PBE+D3(BJ) predicts that ordered Se1.5S5.5As (space group #2) (+1.6% [001] uniaxial strain, lateral dimensions fixed) has a mean distance to the nearest neighbour of 2.194 Å, a shortest distance from As to its first shell of neighbours of 2.139 Å and a longest distance from As to its first shell of neighbours of 2.264 Å.